Calculated properties

AlGeTe$_{3}$ (space group #148), carriers: holes by DFT-HSE06 (remark: or more) → hole mass in HSE06, in the heaviest direction 50 mₑ
In5As3Se3 (space group Pmm2) by DFT-HSE06 (remark: or more) → hole mass in HSE06, in the heaviest direction 50 mₑ